Computed values

| compound | symmetry | functional | result | measured |
|---|---|---|---|---|
| TlAl7Cr7HfSb8O48 | C2 | r²SCAN+U | D_calc 5.99 g/cm^3; decomposition energy ΔEd (compound minus competing phases) 49 meV/atom | - |
| CaHfO₃ | Im3̄, cubic | DFT (r2SCAN) | D_calc 6.83 g/cm^3; decomposition energy ΔEd (compound minus competing phases) 47 meV/atom; atomization energy per atom 7.00 eV/atom | - |
| V₁₄Si₅O₂₄ | P3̄m1, trigonal | DFT (r2SCAN) | D_calc 4.77 g/cm^3; atomization energy per atom 6.16 eV/atom | - |
| MgTi₆C₃O₆ | P3̄1m, trigonal | DFT (r2SCAN) | D_calc 4.27 g/cm^3; decomposition energy ΔEd (compound minus competing phases) 75 meV/atom; atomization energy per atom 6.68 eV/atom; N(EF) 0.22 per eV per atom | - |
| PbZn31S32 | P-43m | DFT (r2SCAN) | D_calc 4.24 g/cm^3; decomposition energy ΔEd (compound minus competing phases) 24 meV/atom; atomization energy per atom 3.18 eV/atom | - |
| Co8UO4(SO4)7 | Cmm2 | r²SCAN+U | D_calc 4.39 g/cm^3; decomposition energy ΔEd (compound minus competing phases) 63 meV/atom | - |
| FeIr | Pm3̄m, cubic | DFT (r2SCAN) | D_calc 15.41 g/cm^3; decomposition energy ΔEd (compound minus competing phases) -56 meV/atom; atomization energy per atom 6.09 eV/atom; N(EF) 0.24 per eV per atom | - |
| Nb6AlPb | P4/nmm | DFT (r2SCAN) | D_calc 8.56 g/cm^3; atomization energy per atom 5.66 eV/atom; N(EF) 0.856 per eV per atom | - |
| Ba₃GeNb₃₂O₅₆ | P1, triclinic | DFT (r2SCAN) | D_calc 6.30 g/cm^3; decomposition energy ΔEd (compound minus competing phases) 21 meV/atom; atomization energy per atom 6.79 eV/atom | - |
| LiGdSiO4 | P4122 | DFT (r2SCAN) | D_calc 5.35 g/cm^3; decomposition energy ΔEd (compound minus competing phases) 181 meV/atom; atomization energy per atom 6.13 eV/atom | - |
| PrAlO3 | I4/mcm | DFT (r2SCAN) | D_calc 6.68 g/cm^3; decomposition energy ΔEd (compound minus competing phases) -97 meV/atom | - |
| MgZn₂In₄Al₃SnSbN₁₂ | P1, triclinic | r²SCAN+rVV10 | D_calc 5.84 g/cm^3; decomposition energy ΔEd (compound minus competing phases) 31 meV/atom; atomization energy per atom 4.33 eV/atom | - |
| Cu4HfW3O16 | P1 | DFT (r2SCAN) | D_calc 7.93 g/cm^3; atomization energy per atom 5.61 eV/atom | - |
| ordered CsFeSn₀.₁₂₅Si₁.₈₇₅O₆ | P1, triclinic | r²SCAN+U | D_calc 3.47 g/cm^3; decomposition energy ΔEd (compound minus competing phases) 21 meV/atom | - |
| CsLi₁₁TaSb₃S₁₆ | P2₁, monoclinic | r²SCAN+rVV10 | D_calc 2.81 g/cm^3; decomposition energy ΔEd (compound minus competing phases) 29 meV/atom; atomization energy per atom 3.72 eV/atom | - |
| Hf₂Ti₂C₃H | C2/m, monoclinic | DFT (r2SCAN) | D_calc 8.92 g/cm^3; atomization energy per atom 6.85 eV/atom; N(EF) 0.283 per eV per atom | - |
| Co₅Ga₄As₂ | R3̄m, rhombohedral | DFT (r2SCAN) | D_calc 7.61 g/cm^3; decomposition energy ΔEd (compound minus competing phases) 162 meV/atom; atomization energy per atom 3.77 eV/atom; N(EF) 0.35 per eV per atom | - |
| NiPdBe | P4/nmm | r²SCAN+rVV10 | D_calc 8.96 g/cm^3; decomposition energy ΔEd (compound minus competing phases) 67 meV/atom; atomization energy per atom 4.75 eV/atom; N(EF) 0.49 per eV per atom | - |
| SrMg₂Ni₉ | P4/mbm, tetragonal | DFT (r2SCAN) | D_calc 6.82 g/cm^3; decomposition energy ΔEd (compound minus competing phases) 12 meV/atom; atomization energy per atom 4.01 eV/atom; N(EF) 0.53 per eV per atom | - |
| Ni₃Al₂Sb₂ | R3̄m, rhombohedral | DFT (PBEsol) | D_calc 6.84 g/cm^3; decomposition energy ΔEd (compound minus competing phases) 68 meV/atom; N(EF) 0.61 per eV per atom | - |
| NaHf₂B₅ | R3̄m, rhombohedral | DFT (r2SCAN) | D_calc 7.88 g/cm^3; decomposition energy ΔEd (compound minus competing phases) 60 meV/atom; atomization energy per atom 6.36 eV/atom; N(EF) 0.16 per eV per atom | - |
| CoNi₂Rh₂IrPt₄ | P4mm, tetragonal | DFT (PBEsol) | D_calc 16.88 g/cm^3; decomposition energy ΔEd (compound minus competing phases) 3 meV/atom; N(EF) 1.25 per eV per atom | - |
| W₃Au₂C₂ | P6₃/mmc, hexagonal | DFT (r2SCAN) | D_calc 17.44 g/cm^3; decomposition energy ΔEd (compound minus competing phases) 109 meV/atom; atomization energy per atom 6.56 eV/atom; N(EF) 0.25 per eV per atom | - |
| Al₇O₉ | C2/m, monoclinic | DFT (r2SCAN) | D_calc 3.34 g/cm^3; decomposition energy ΔEd (compound minus competing phases) 128 meV/atom; atomization energy per atom 6.14 eV/atom; N(EF) 0.04 per eV per atom | - |
| Bi2Zn2Sb4Te4Se3S4 | P-3m1 | r²SCAN+rVV10 | D_calc 6.06 g/cm^3; decomposition energy ΔEd (compound minus competing phases) 54 meV/atom; atomization energy per atom 3.01 eV/atom | - |
| BeCr₂O₄ | Pnma, orthorhombic | r²SCAN+U | D_calc 4.63 g/cm^3; decomposition energy ΔEd (compound minus competing phases) -15 meV/atom | density 4420 kg/m³ |
| CaY₇B₁₆ | P6/mmm, hexagonal | DFT (r2SCAN) | D_calc 4.76 g/cm^3; decomposition energy ΔEd (compound minus competing phases) 58 meV/atom; atomization energy per atom 5.98 eV/atom; N(EF) 0.31 per eV per atom | - |
| SbTe | P3̄m1, trigonal | rev-vdW-DF2 | D_calc 6.38 g/cm^3; decomposition energy ΔEd (compound minus competing phases) 1 meV/atom; N(EF) 0.02 per eV per atom | - |
| ordered Ga₀.₅Al₀.₅Cl₃ | P3̄1m, trigonal | r²SCAN+rVV10 | D_calc 2.84 g/cm^3; decomposition energy ΔEd (compound minus competing phases) 4 meV/atom; atomization energy per atom 3.44 eV/atom | - |
| Zn₆Al₁₀B | R3m, rhombohedral | DFT (r2SCAN) | D_calc 4.37 g/cm^3; decomposition energy ΔEd (compound minus competing phases) 93 meV/atom; atomization energy per atom 2.91 eV/atom; N(EF) 0.28 per eV per atom | - |
| ErRuH5 | C2/m | DFT (r2SCAN) | D_calc 6.96 g/cm^3; decomposition energy ΔEd (compound minus competing phases) -27 meV/atom | - |
| Cu₂₁W₁₁Se₄S₄₀ | C2, monoclinic | DFT (r2SCAN) | D_calc 4.77 g/cm^3; atomization energy per atom 4.44 eV/atom; N(EF) 0.174 per eV per atom | - |